Simulation summary

[r²SCAN with HSE06's shift] a-Ge21Te79 (at.%) (remark: a learned potential made the glass): index of refraction (n) for 1550 nm light = 4.275
[r²SCAN with HSE06's shift] amorphous Ge18In16Te66 (remark: a learned potential made the glass): index of refraction (n) for 1550 nm light = 4.217
[r²SCAN with HSE06's shift] a-As8Sb13Te79 (at.%) (remark: a learned potential made the glass): index of refraction (n) for 1550 nm light = 4.917
[r²SCAN with HSE06's shift] a-In12Sb48Te40 (at.%) (remark: a learned potential made the glass): index of refraction (n) for 1550 nm light = 5.515
[r²SCAN with HSE06's shift] a-Ge26As17Te39Se18 (at.%) (remark: a learned potential made the glass): index of refraction (n) for 1550 nm light = 3.893
[r²SCAN with HSE06's shift] a-Ga19Ge38Se43 (at.%) (remark: a learned potential made the glass): index of refraction (n) for 1550 nm light = 3.806
[r²SCAN with HSE06's shift] amorphous Ge29Sb5Se66 (remark: a learned potential made the glass): index of refraction (n) for 1550 nm light = 2.557
[r²SCAN with HSE06's shift] amorphous As29Se71 (remark: a learned potential made the glass): index of refraction (n) for 1550 nm light = 2.758
[r²SCAN with HSE06's shift] a-Ge9Te71S20 (at.%) (remark: a learned potential made the glass): index of refraction (n) for 1550 nm light = 4.324
[r²SCAN with HSE06's shift] amorphous Ge20Te58Se22 (remark: a learned potential made the glass): index of refraction (n) for 1550 nm light = 3.974
[r²SCAN with HSE06's shift] a-Ge15Sb18Se67 (at.%) (remark: a learned potential made the glass): index of refraction (n) for 1550 nm light = 2.784
[r²SCAN with HSE06's shift] a-Ge8Sb5Te87 (at.%) (remark: a learned potential made the glass): index of refraction (n) for 1550 nm light = 5.107
[r²SCAN with HSE06's shift] a-Ge29Sb30Te22Se19 (at.%) (remark: a learned potential made the glass): index of refraction (n) for 1550 nm light = 4.696
[r²SCAN with HSE06's shift] amorphous Ge29Si18Se53 (remark: a learned potential made the glass): index of refraction (n) for 1550 nm light = 2.802
[r²SCAN with HSE06's shift] amorphous Ga17Ge10Te43S30 (remark: a learned potential made the glass): index of refraction (n) for 1550 nm light = 3.255
[r²SCAN with HSE06's shift] amorphous Ge32Se52Te16 (remark: a learned potential made the glass): index of refraction (n) for 1550 nm light = 2.770